Calculated properties

## orthorhombic RuCoCuAl3 [Amm2], (010) facet, film thickness 4.1 Å
PBE results
N(E) within ~0.2 eV of E_F: 0.825 states/eV per atom
spin polarization near E_F: -8.84 %

## orthorhombic ordered Ge0.5Si0.5O2 [C2221], N_O center (site 2 of 2), substitution level 1/16
SCAN results
total spin magnetic moment of the cell: 1 μB
maximum site-projected spin moment: 0.613 μB

## cubic elemental iron (Fe) [Fm-3m]
PBEsol results
remark: doubtful
N(E) within ~0.4 eV of E_F: 1.622 states/eV per atom
G_VRH: 196.5 GPa
Young's modulus (Voigt–Reuss–Hill average): 489.3 GPa
second-order elastic constant C11: 478.4 GPa
second-order elastic constant C12: 240.9 GPa
second-order elastic constant C44: 275.3 GPa
experiment: Fe (bcc, Im-3m): shear modulus = 81.6 GPa; Fe (phase not stated): Young's modulus = 205 GPa (polycrystal, average)

## Al2Si2O7 [C2/c], (001) surface, 13.2 Å film
r2SCAN results
surface energy γ: 1.65 J/m^2

## cuprite-type argentous oxide [Pn-3m], (111) facet, film thickness 8.0 Å
MACE-MPA-0 (machine-learned potential) results
surface energy γ: 0.51 J/m^2

## alpha-gallia [R-3c], neutral V_Ga center, periodic cell with 40 atoms
PBEsol results
total spin magnetic moment of the cell: 3 μB
maximum site-projected spin moment: 0.388 μB

## ZnSiO3 [C2/m], (100) surface, 11.8 Å film
LDA results
EA: 5.22 eV

## monoclinic Ti3TaAl8 [Cm]
PBEsol results
mean atomic volume: 15.6 A^3/atom

## orthorhombic Hf3Ge4Si2 [C222]
PET-OMat-S (machine-learned potential) results
formation enthalpy: -0.42 eV per atom

## wurtzite InP [P63mc], Cd substituting for In, 1 in 18
SevenNet-l3i5 (machine-learned potential) results
substitutional energy: 0.44 eV

## half-Heusler MgCuBi, (110) facet, film thickness 4.5 Å
PET-MAD-S 1.6 (machine-learned potential) results
surface energy γ: 0.69 J/m^2

## monoclinic hafnium dioxide [P21/c], (010) facet, film thickness 10.3 Å
TPSS results
ionization energy: 3.53 eV

## Fe3Co [Cmmm]
PBEsol results
remark: doubtful: it includes the strain energy of another functional's geometry
formation enthalpy: 0.03 eV per atom

## rhombohedral ordered Hg0.5Zn0.5S [R3m], (11-20) facet, film thickness 4.0 Å
r2SCAN results
ionization energy: 6.12 eV

## niobium mononitride (NbN), film, in (10-10) orientation,, approx. thickness 8 Å, Hf instead of the outermost Nb
PBE results
mean nearest-neighbour distance: 2.168 Å
thickness d from the bottommost to the topmost atom: 6.595 Å
nearest-neighbour separation between a substitutional atom and the host film: 2.155 Å

## orthorhombic ordered Sn0.5Ge0.5Se [Pmc21], ultrathin sheet, number of layers: 2
rev-vdW-DF2 results
remark: doubtful
EA: 4.17 eV